DFT results

Formula  Symmetry  System  Method  Remark  Result
orthorhombic Ca4GaSi3  Pmm2  -  r²SCAN+rVV10, from the Fermi surface  -  mean intraband plasma frequency 2.48 eV
monoclinic Hf4Zr3N8  C2/m  -  r²SCAN with the coupling to phonons  -  Sommerfeld constant γ from r2SCAN 10.77 mJ/(mol K²)
MgCu4In  F-43m  -  r2SCAN  -  current spin polarization (I_maj − I_min)/(I_maj + I_min) 0.00 %; ωp,min over all directions 6.92 eV; largest principal plasma frequency 6.92 eV; ρλ figure of merit 8.5 10⁻¹⁶ Ω m²; product of bulk resistivity and mean free path along the most favourable axis 8.5 10⁻¹⁶ Ω m²; ρλ along the worst axis 8.5 10⁻¹⁶ Ω m²
tetragonal Zn2PBr  I-42d  -  HSE06  -  average volume per atom 24 Å³/atom
hexagonal InTi3N2  P63/mmc  -  linear response in r²SCAN  -  λe-ph 0.66
rhombohedral CdAl4As4S  R3m  -  DD-RSH-CAM with spin-orbit coupling  -  calculated band gap 2.4 eV
MgZnS2  Pna21  temperature: 300  r2SCAN  -  κL along the highest-κ direction at room temperature (r2SCAN, BTE) 13.47 W/mK; average lattice thermal conductivity κL at room temperature without isotope scattering (Boltzmann transport equation, r2SCAN) 13.27 W/mK; four-phonon contribution to the total scattering rate of heat-carrying phonons at room temperature (r2SCAN) 8.3 %; thermal-conductivity-weighted median phonon mean free path at room temperature from r2SCAN BTE calculations 196.5 nm; lattice thermal conductivity κa at room temperature from r2SCAN BTE calculations 12.32 W/mK; lattice thermal conductivity along the b axis at room temperature (BTE, r2SCAN) 12.73 W/mK
tetragonal Sc2SeS  P4/mmm  -  r2SCAN  -  density ρ 4.38 g cm⁻³; formation energy with respect to competing phases 91 meV/atom; cohesive energy (E_coh) 5.31 eV/atom; density of states at the Fermi level 0.56 per eV per atom
RbK2TbV2O8  P-3m1  -  r²SCAN+rVV10  4f moments left out  net spin moment 0.0 μB per atom
rhombohedral MgPdF6  R-3  -  HSE06  -  calculated band gap 4.2 eV
monoclinic Ba12Pd5Cu  C2/m  -  isotropic Eliashberg theory in r²SCAN  -  r2SCAN-based critical temperature within the isotropic Migdal–Eliashberg formalism 0.0 K
rhombohedral Bi3SbTe6  R3m  -  r²SCAN+rVV10  -  density ρ 7.25 g cm⁻³; formation energy with respect to competing phases 1 meV/atom; cohesive energy (E_coh) 2.75 eV/atom